Calculated properties

Within DFT-PBEsol, SrMoO4 (#141) (remark: doubtful: two programs disagree under PBEsol) is found to have an electron effective mass of 1.16 m_e.
Within DFT-PBEsol, CsLiInBi (#160) is found to have a frequency of the lowest Γ-point optical mode (negative values denote imaginary frequencies) of 46.27 1/cm.
Within DFT-PBEsol, TiScBr6 (R-3) is found to have an incompressibility of 26 GPa.
Pt2AuCu2Pd3 (#12) (+2.4% uniaxial strain along [010]) was studied in DFT-r2SCAN, where its lattice constant a equals 7.682 Å, its cell parameter along the b axis equals 7.986 Å, its unit-cell parameter c equals 5.395 Å, its density equals 14.57 g cm⁻³, its average nearest-neighbor distance equals 2.697 Å and its shortest Pd nearest-neighbour distance equals 2.697 Å.